Computed values

According to RPBE//rev-vdW-DF2, SiCl2CH3 adsorbed on Co(0001) (remark: the same calculation in rev-vdW-DF2 missed its lab check) has an energy of formation from CH₄(g), SiH₄(g), HCl(g) and H₂(g) of -1.44 eV.
According to rev-vdW-DF2, atomic Ir adsorbed on Ir(111) precovered with 3.9 O per nm² (1.03 nm² cell) (remark: this method missed its lab check on clean surfaces) has a ΔE_form vs. Ir(s) of 1.30 eV and a change in adsorption energy relative to the clean surface (positive = weaker binding) of -0.53 eV.